orthorhombic MoPt [Pmma] by r²SCAN => nearest neighbours (Mo–Mo) 2.73 Å, nearest neighbours (Pt–Pt) 2.73 Å
orthorhombic hafnium titanate (HfTiO4) [P21212] by r²SCAN => nearest neighbours (Ti–O) 1.89 Å, nearest neighbours (Hf–O) 2.01 Å
orthorhombic Ca2BiCrO6 [Cmc21] by r2SCAN+U => nearest neighbours (Cr–O) 1.69 Å, nearest neighbours (Bi–O) 2.20 Å, nearest neighbours (Ca–O) 2.28 Å
Na3POS3 [Cmc21] by r²SCAN => nearest neighbours (P–O) 1.53 Å, nearest neighbours (P–S) 2.04 Å, nearest neighbours (Na–O) 2.26 Å
orthorhombic Ge4TeSe3 [Pmn21] by r2SCAN+rVV10 => nearest neighbours (Ge–Se) 2.57 Å, nearest neighbours (Ge–Te) 2.79 Å
monoclinic CrSbO5 [C2/c] by r2SCAN+U => nearest neighbours (Cr–O) 1.69 Å, nearest neighbours (Sb–O) 1.93 Å
Mn2FeSbO6 [P21/c] by r2SCAN+U => nearest neighbours (Sb–O) 1.98 Å, nearest neighbours (Fe–O) 1.99 Å, nearest neighbours (Mn–O) 2.13 Å
monoclinic Cu2Mg11O13 [C2/m] by r²SCAN => nearest neighbours (Cu–O) 1.97 Å, nearest neighbours (Mg–O) 2.02 Å